Calculated properties

With r²SCAN-D4//rev-vdW-DF2, we obtain for the sublimation Cu2(C7H12N3)2(s) → Cu2(C7H12N3)2(g) (C7H12N3 has SMILES C1CN=C2[N-]CCCN2C1) (molecular crystal, SG P21/c, 2 f.u./primitive cell) (remark: the same calculation in rev-vdW-DF2 missed its lab check on differences between like compounds) a sublimation energy excluding zero-point and thermal contributions of 171.4 kJ/mol, a latent heat of sublimation at 298 K of 169.1 kJ/mol and a D4 dispersion contribution to the static sublimation energy of 99.1 kJ/mol.
With transition-state theory on optB88-vdW//r²SCAN+rVV10 (no better than guessing on published processes), we obtain for the initial uptake of MoCl5 after the inhibitor 3-hexyne (100 Pa; a layer with a one-molecule gap in each cell wherever it stays) on clean Mo(110) vs. a-Si₃N₄, σ(NH₂) = 4.3 nm⁻², σ(NH) = 4.3 nm⁻² (precursor partial pressure 10 Pa) (remark: r2SCAN+rVV10 missed its lab check on sticking probabilities; first steps on ideal surfaces, not a film's selectivity; one patch of a glass that a learned potential made; the slab has a lower form; this approach missed its lab check on selectivity; uptake on Mo(110) may be too high; uptake on Si3N4 may be too high) a log10 of the ratio of the uptake rate on Mo(110) to that on Si₃N₄ at 250 °C of 0.0, a log10 of the ratio of the uptake rate on Mo(110) to that on Si₃N₄ at 400 °C of 0.0 and a log10 of the ratio of the uptake rate on Mo(110) to that on Si₃N₄ at 550 °C of 0.4.
With r²SCAN, we obtain for an O atom (bonded to 1 In, 1 Ga and 1 Zn; 2.96 Å from the defect) at an O vacancy holding one H (charge -1; as H on metal; the missing O was bonded to 1 In, 1 Ga and 1 Zn; nearest metals Zn at 2.0 Å, In at 2.1 Å, Ga at 2.2 Å, Ga at 2.6 Å and Ga at 2.9 Å) in amorphous InGaZnO4 (remark: not checked against measurements; a learned potential made the glass; it may ionize in a larger cell; metals trap two of the electrons, and in HSE06 such forms are almost never as stable as charge +1; without the cell's charged background, about 0.2 eV higher per unit of positive charge; with the core hole its sign may differ) an O 1s binding energy shift without final-state effects, relative to the O average in the defect-free film of -0.26 eV and an O 1s binding energy shift in the initial-state approximation, relative to the same atom without the defect of -0.16 eV.
With LDA, we obtain for tetragonal (P42/nmc) ZrO2 with La on 6.25% of the cation sites and Ta on 6.25% of the cation sites (clamped to the polar phase's (001) plane at +2% biaxial strain, in its own lowest orientation, one quasi-random Zr28La2Ta2O64 cell) (remark: the same calculation in r2SCAN+rVV10 missed its lab check; the tetragonal cell is distorted, and is tetragonal only on average) a mean static relative permittivity at constant strain of 39.0, an ε_⊥ at constant strain (4-fold axis in-plane) of 43.8, a lowest principal static dielectric constant at constant strain of 21.7, a middle principal static relative permittivity at fixed strain of 42.2 and a greatest principal value of the static relative permittivity tensor at zero strain change of 53.0.
With ωB97M-V/SMD//B3LYP-D4, we obtain for the attack of two HF molecules in water that cleaves the Si–O bond of Si(OSiH₃)F₂-OSiH₃ (a molecular model of SiO₂) (3 extra explicit H2O, [preassociated etchant] = 1 M, associative mechanism) (remark: this method missed its lab check) a Gibbs energy change ΔG for forming the prereaction complex from the separated reactants at 25 °C of 34.4 kJ/mol, a ΔG of TS1 for Si-F bond formation at 25 °C with respect to the separate reactants of 41.7 kJ/mol, a relative Gibbs energy of intermediate 1 (adduct, 25 °C, separated reactants = 0) of 30.4 kJ/mol, a G(INT2, adduct) − G(separated reactants) at 25 °C of 40.8 kJ/mol, a relative Gibbs energy of TS3 (Si-O scission, 25 °C, separated reactants = 0) of 47.7 kJ/mol and a G(product complex) − G(separated reactants) at 25 °C of 10.9 kJ/mol.
Calculations on the Σ3 CSL asymmetric tilt boundary in bcc W (GB planes (551̄) and (117), rotation axis [11̄0]) with LAK + Landauer transport (remark: the same calculation in r2SCAN missed its lab check) yield a specific resistance (resistance × area) of 1.88 fΩ m², a mean probability of electron backscattering into the (551̄) grain for incidence from that grain of 56.0 %, a mean probability of electron backscattering into the (117) grain for incidence from that grain of 60.1 % and a G/A (Landauer) of 0.3095 ×10¹⁵ S/m².
With RPBE//rev-vdW-DF2, we obtain for O₃(ads) → O₂(ads) + O(ads) on Ir(111) at an O precoverage of 5.8 nm⁻² (1.03 nm² surface supercell) (remark: not checked against measurements; an adsorbed state may be short-lived; it may split as it lands) a Δ_rE for separately adsorbed species of -1.60 eV.
With rev-vdW-DF2 on r²SCAN+rVV10 geometries, we obtain for lone Sc atom on a substrate-free pristine 1H-MoTe₂ single layer (remark: not checked against measurements; assumes that the spin changes freely) an activation energy for penetration of the sheet from its lowest-energy site of 2.42 eV.
Calculations on a single Nb adatom on a (1×1) Nb monolayer on Mo(110) with GGA-PBEsol (remark: the same calculation in r2SCAN+rVV10 missed its lab check on metal adatoms; the added element's arrangement is assumed) yield an adatom binding energy relative to the free atom (negative = bound) of -5.684 eV.
Calculations on one Sn atom on free-standing monolayer h-BN with a four-atom hole (one N and its three neighbours) (where it lands, in a periodic sheet of 68 atoms) with r²SCAN+rVV10 yield an absolute HOMO level on the vacuum scale, atom side of -5.98 eV and a bottom empty electronic level, measured from the vacuum level on the side where the atom sits of -5.12 eV.
With B2GP-PLYP-D3(BJ)//ωB97X-D3(BJ), we obtain for the gas-phase dissociation V(O)Me3 → VMe3 + O (remark: not checked against measurements) a 0 K bond dissociation energy of 7.32 eV.
Calculations on Pt at an interstitial site (Ptᵢ) in 4H-silicon carbide (P6₃mc) (N↑ − N↓ equivalent to 1 μB at q = -1 and 0 μB at q = -2) with r²SCAN (remark: such barriers missed their lab check, and real ones can be far lower) yield a height of the crossing point above the initial-state minimum in the configuration coordinate diagram, electron capture at q = -1 of 0.11 eV, a Marcus activation energy for electron capture by the defect in charge state -1 of 0.11 eV and a Marcus barrier for valence-band hole capture by the -2 charge state of 2.40 eV.